- triclinic LiCuInAlTeS3 in P1: vdW-DF2 mixing energy relative to LiCuInAlTe4 and LiCuInAlS4 in the I-4 structure 29.89 meV/atom